Simulation summary

Task: estimate the r2SCAN+rVV10 result for YBaNaBr$_{6}$ (P$\bar{3}$1c, no. 163).
Answer: d$_{NN}$(Y–Br) 2.80 angstrom, d$_{NN}$(Na–Br) 2.91 angstrom and d$_{NN}$(Ba–Br) 3.21 angstrom

Q: What does r2SCAN+rVV10 give for MnK$_{4}$S$_{4}$ (P4$_{2}$/nmc, no. 137)?
A: The d$_{NN}$(Mn–S) is 2.19 angstrom and the d$_{NN}$(K–S) is 3.20 angstrom.

Task: estimate the r²SCAN result for Ga$_{3}$AgY$_{2}$ (P3m1, no. 156).
Answer: d$_{NN}$(Ag–Ga) 2.62 angstrom, minimum Ga–Ga interatomic distance 2.67 angstrom, d$_{NN}$(Y–Ag) 2.99 angstrom and d$_{NN}$(Y–Ga) 2.99 angstrom

Task: estimate the r²SCAN result for HfPd5Al4 (P4/mmm).
Answer: d$_{NN}$(Pd–Al) 2.61 angstrom and d$_{NN}$(Hf–Pd) 2.92 angstrom

Task: estimate the r²SCAN result for Pd3Au12In (P4/mmm).
Answer: minimum Au–Au interatomic distance 2.85 angstrom, d$_{NN}$(Pd–Au) 2.86 angstrom and d$_{NN}$(Au–In) 2.93 angstrom

Task: estimate the r²SCAN result for ZnCo$_{2}$Zr (Fm$\bar{3}$m, no. 225).
Answer: d$_{NN}$(Co–Zn) 2.62 angstrom and d$_{NN}$(Zr–Co) 2.62 angstrom

Q: What does r2SCAN+rVV10 give for CsCaNpBr6 (P-31c)?
A: The d$_{NN}$(Ca–Br) is 2.89 angstrom, the d$_{NN}$(Np–Br) is 2.90 angstrom and the d$_{NN}$(Cs–Br) is 3.56 angstrom.

Task: estimate the r2SCAN+U result for Ga$_{4}$FeMgO$_{8}$ (Cm, no. 8).
Answer: d$_{NN}$(Ga–O) 1.88 angstrom, d$_{NN}$(Mg–O) 1.93 angstrom and d$_{NN}$(Fe–O) 2.07 angstrom

Task: estimate the r2SCAN+rVV10 result for YTbNa$_{2}$Se$_{4}$ (P2/m, no. 10).
Answer: d$_{NN}$(Y–Se) 2.86 angstrom, d$_{NN}$(Tb–Se) 2.87 angstrom and d$_{NN}$(Na–Se) 3.00 angstrom

Q: What does r²SCAN give for GaY$_{4}$Se$_{3}$ (Pm$\bar{3}$m, no. 221)?
A: The d$_{NN}$(Y–Ga) is 2.90 angstrom and the d$_{NN}$(Y–Se) is 2.90 angstrom.

Q: What does r2SCAN+U give for Mo$_{2}$FeKO$_{8}$ (C2/c, no. 15)?
A: The d$_{NN}$(Mo–O) is 1.72 angstrom, the d$_{NN}$(Fe–O) is 1.99 angstrom and the d$_{NN}$(K–O) is 2.73 angstrom.

Task: estimate the r²SCAN result for CoHfAs$_{2}$ (P4/nmm, no. 129).
Answer: d$_{NN}$(Co–As) 2.34 angstrom, minimum As–As interatomic distance 2.72 angstrom and d$_{NN}$(Hf–As) 2.85 angstrom

Q: What does r²SCAN give for InAu$_{3}$Y (Pmmn, no. 59)?
A: The d$_{NN}$(Au–In) is 2.67 angstrom, the minimum Au–Au interatomic distance is 2.73 angstrom and the d$_{NN}$(Y–Au) is 2.94 angstrom.

Task: estimate the r²SCAN result for MgNaBr$_{2}$Cl (Cmcm, no. 63).
Answer: d$_{NN}$(Mg–Cl) 2.55 angstrom, d$_{NN}$(Mg–Br) 2.68 angstrom and d$_{NN}$(Na–Cl) 2.81 angstrom

Q: What does r²SCAN give for SrP$_{2}$O$_{6}$ (P$\bar{1}$, no. 2)?
A: The d$_{NN}$(P–O) is 1.47 angstrom and the d$_{NN}$(Sr–O) is 2.37 angstrom.

Q: What does r²SCAN give for Zr7Pt3 (P63mc)?
A: The d$_{NN}$(Zr–Pt) is 2.69 angstrom.

Q: What does r2SCAN+rVV10 give for Pt$_{2}$Ba$_{6}$AsI$_{3}$ (C2/m, no. 12)?
A: The d$_{NN}$(Ba–Pt) is 3.15 angstrom, the d$_{NN}$(Ba–As) is 3.22 angstrom and the d$_{NN}$(Ba–I) is 3.63 angstrom.

Task: estimate the r2SCAN+rVV10 result for TcCs$_{6}$P$_{4}$ (P6$_{3}$mc, no. 186).
Answer: d$_{NN}$(Tc–P) 2.26 angstrom and d$_{NN}$(Cs–P) 3.49 angstrom

Task: estimate the r²SCAN result for ZnAgMg$_{2}$ (Pmmm, no. 47).
Answer: d$_{NN}$(Mg–Zn) 2.83 angstrom and d$_{NN}$(Mg–Ag) 2.85 angstrom

Task: estimate the r²SCAN result for BiNaP$_{4}$O$_{12}$ (P2$_{1}$/c, no. 14).
Answer: d$_{NN}$(P–O) 1.49 angstrom, d$_{NN}$(Na–O) 2.34 angstrom and d$_{NN}$(Bi–O) 2.39 angstrom

Q: What does r²SCAN give for BaLiAsF$_{6}$ (P312, no. 149)?
A: The d$_{NN}$(Li–F) is 2.04 angstrom, the d$_{NN}$(As–F) is 2.05 angstrom and the d$_{NN}$(Ba–F) is 2.62 angstrom.

Q: What does r²SCAN give for AlRuNiSc (Pmmm, no. 47)?
A: The d$_{NN}$(Ni–Al) is 2.64 angstrom and the d$_{NN}$(Sc–Ru) is 2.64 angstrom.

Q: What does r2SCAN+rVV10 give for Bi$_{2}$MgLa (P4/mmm, no. 123)?
A: The d$_{NN}$(La–Bi) is 3.38 angstrom and the d$_{NN}$(Mg–Bi) is 3.38 angstrom.

Task: estimate the r²SCAN result for Sr2Rh4AgSn3 (P-4m2).
Answer: d$_{NN}$(Rh–Sn) 2.60 angstrom, d$_{NN}$(Rh–Ag) 2.68 angstrom and d$_{NN}$(Sr–Rh) 3.39 angstrom